First-principles data

[HSE06] CuAu-I ordered InGaAs2 [#115], Si replacing In (SiIn), an ordered alloy (remark: shallow levels aren't counted): only stable charge state = 1 e
[HSE06] alpha-Ge, defect pair of substitutional As and substitutional Sn (AsGe–SnGe) (remark: shallow levels aren't counted): only stable charge state = 1 e
[HSE06] diamond cubic Si, substitutional Sn (SnSi) (remark: shallow levels aren't counted): only stable charge state = 0 e
[HSE06] cubic GaAs, defect pair of Mg replacing Ga and S replacing As (MgGa–SAs) (remark: shallow levels aren't counted): only stable charge state = 0 e